Compound & Case & Functional & Remark & Shortest bond from adsorbate Al to surface Mo [Å] & Shortest bond from adsorbate C to surface Mo [Å] & Longest Al-C bond length within the adsorbate [Å] \\
\hline
Al(CH3)3 adsorbed on Mo(321) precovered with 5.4 I per nm² & 1.11 nm² cell & rev-vdW-DF2 & the layer rearranges into a higher form than its reference, and a lower one may exist; an adsorbed state may be short-lived & 2.64 & 2.24 & 2.33 \\